Simulation summary

formula  space group  case  functional  nuclear quadrupole coupling constant (NQCC) of gallium-69 [MHz]  site spin magnetisation (Voronoi-cell integration) [electrons]
wurtzite GaN  P63mc  interstitial Ti, charge +2, spin 1, about C3v symmetry, nucleus: Ga with 4 N at 1.94 to 1.98 Å, 3.79 Å from the atom with the most spin, mean of 3 alike  DD-PBE0 on HSE06 geometries  8.93  0.004